Calculated properties

Crystal  System  Theory  Remark  Result
clean C54 TiSi2(001) surface  surface Ti atom (bonded to 7 Si, and to Cl of the adsorbate; 0.1 Å above the adsorbate-free surface's top heavy atom) beside reacted AlMeCl2 (inserted into a surface bond), coverage = 0.64/nm2  RPBE ΔSCF on r2SCAN+rVV10 geometries  its lab check passed, but had no case like this; the thin slab distorts; the surface is metastable, as it has a lower form; other products may be lower  core-level Ti 2p3/2 binding-energy shift (relative to the substrate's own line) 0.62 eV
chlorinated rutile TiO2(110), with 2.6 terminal Cl and 2.6 bridging Cl per nm²  surface Ti atom (bonded to 5 O, and to O of the adsorbate; 2.5 Å below the adsorbate-free surface's top heavy atom) beside intact adsorbed HCOOH, coverage = 0.87/nm2  r2SCAN ΔSCF on r2SCAN+rVV10 geometries  its lab check passed, but had no case like this; the substrate's Ti line converged slowly; less sure, as electrons probably drifted into a level that the hole pulls down; less sure for a transition metal in a compound  core-level Ti 2p3/2 binding-energy shift (relative to the substrate's own line) 0.18 eV; final-state (screening) part of the Ti 2p3/2 shift (relative to the substrate's own line) 0.05 eV
pristine p(2×2)-reconstructed Ge(100) with buckled dimers  Ti atom (bonded to 4 Cl, and to Ge of the surface) of intact adsorbed TiCl4, coverage = 0.78/nm2  PBEsol ΔSCF on r2SCAN+rVV10 geometries  not checked against measurements; less sure, as electrons probably drifted into a level that the hole pulls down; less sure for a transition metal in a compound  core-level Ti 2p3/2 binding-energy shift (relative to Ti bonded to 4 Cl in gaseous TiCl4) -3.87 eV
clean TiN(100) slab  surface Ti atom (bonded to 5 N and H; 0.2 Å below the adsorbate-free surface's top heavy atom) beside the adsorbed product of the step Ta(NtBu)(NEt2)3 → Ta(NtBu)(NEt2)2* + NEt2*, coverage = 0.86/nm2  PBEsol ΔSCF on r2SCAN+rVV10 geometries  its lab check passed, but had no case like this; the product may have lower forms  core-level Ti 2p3/2 binding-energy shift (relative to the substrate's own line) -0.04 eV